Calculations on Ni8N (space group Fm-3m) (ferromagnetically ordered) with GGA-PBEsol yield an average volume per atom of 10.0 Å^3/atom.
With r²SCAN, we obtain for CrWB8 (space group Pmn21) a length of lattice vector a of 2.924 Å, a unit-cell parameter b of 11.24 Å, a c lattice constant of 4.866 Å, a ρ of 6.693 g/cc, a nearest-neighbor distance averaged over all atoms of 1.835 Å and a shortest B–neighbor distance in the first coordination shell of 1.719 Å.
Calculations on Ge6TeSe3S2 (space group P1) with HSE yield a calculated smallest valence-to-conduction band gap at the same k-point of 0.414 eV.
Calculations on SrRh2Ga2 (space group Fddd) with mBEEF (remark: doubtful: it includes the strain energy of another functional's geometry) yield a formation energy from the elements of -0.82 eV/atom.
Calculations on cinnabar-type mercury selenide (+3.6% [11-20]/[1-100] shear strain) with r2SCAN+D3(BJ) yield an E_onset (α = 10 μm⁻¹) of 2.257 eV, a reflectance R at λ = 589 nm of 36.85 %, a RI at 589 nm of 4.079, an extinction coefficient k at 589 nm of 0.200, a RI at 193 nm of 1.093 and an extinction coefficient k at 193 nm of 1.744. In the lab, unstrained HgSe (F-43m) shows a refractive index of 3.46 (at 589 nm).
Calculations on Hf2NiCu3AlGa (space group P3m1) (pressurized to 5 GPa) with r²SCAN yield a ΔV/V of -3.009 %.
Calculations on La2TiZnAs2O2 (space group P-4m2) with r²SCAN yield a length of lattice vector a of 4.084 Å, a c lattice constant of 9.239 Å, a ρ of 6.174 g/cc, a nearest-neighbor distance averaged over all atoms of 2.469 Å, a shortest As–neighbor distance in the first coordination shell of 2.562 Å and a distance from As to its farthest first-shell neighbor of 2.562 Å.
Calculations on PbLaAlS4 (space group P21/m) with TM (remark: doubtful: it includes the strain energy of another functional's geometry) yield a formation energy from the elements of -1.39 eV/atom.
With rev-vdW-DF2, we obtain for AuNCO (space group Pm) a median optical transition energy of 3.321 eV.
With r²SCAN, we obtain for ScB4N5 (space group I-4) a lowest optical phonon frequency at Γ (imaginary shown as negative) of 297.0 cm-1.
With GGA-PBEsol, we obtain for TaNbN (space group Cm) (+1.5% equibiaxial strain in (001)) a calculated VBM–CBM gap of 0.00 eV.
Calculations on nickel hexachlorostannate (space group R-3) with HSE yield a largest local spin magnetic moment μ_spin of 1.667 Bohr magnetons.
With PET-OMat-S (machine-learned potential), we obtain for Au2Sb3 (space group P63/mmc) an average volume per atom of 25.6 Å^3/atom.
With GGA-PBEsol, we obtain for AmBr2 (space group P21/c) a Debye temperature from elastic constants of 126.6 K.
With rev-vdW-DF2, we obtain for Ni5AlSe2 (space group I4/mmm) a calculated VBM–CBM gap of 0.00 eV.
With HSE, we obtain for Sr2ZrPbO6 (space group C2/m) a calculated smallest valence-to-conduction band gap at the same k-point of 3.933 eV.
With PET-OMat-S (machine-learned potential), we obtain for Pt2VS6 (space group C2/m) (remark: doubtful: it includes the strain energy of another functional's geometry) a formation energy from the elements of -0.45 eV/atom.
With r²SCAN, we obtain for ScCu3O6 (space group Cmmm) (-0.5% axial strain in the [010] direction) an average volume per atom of 10.2 Å^3/atom.
Calculations on C8H7NO2 (space group P2_1) with r²SCAN (remark: doubtful) yield a hole effective mass m_h* harmonically averaged over directions of 2.240 m₀.
Calculations on Sr2Sc2O5 (space group P4/mmm) (-1% axial strain in the [100] direction) with GGA-PBEsol (remark: doubtful) yield a hole effective mass m_h* harmonically averaged over directions of 1.133 m₀.
With r2SCAN+rVV10, we obtain for Ga5Sb3N7As (space group P3m1) an average volume per atom of 15.8 Å^3/atom.
Calculations on CrOs3 (space group Pmmn) with MACE-MPA-0 (machine-learned potential) yield an average volume per atom of 13.7 Å^3/atom.
With GGA-PBEsol, we obtain for SrCaIrGaO6 (space group Cm) (remark: doubtful: two programs disagree under PBEsol) an electronic density of states near the Fermi level (within about 0.2 eV) of 0.522 states/eV per atom and a near-E_F spin polarization of -33.78 %.
With GGA-PBEsol, we obtain for Pt3Pd2In (space group Fddd) (at 5 GPa) an average volume per atom of 15.1 Å^3/atom.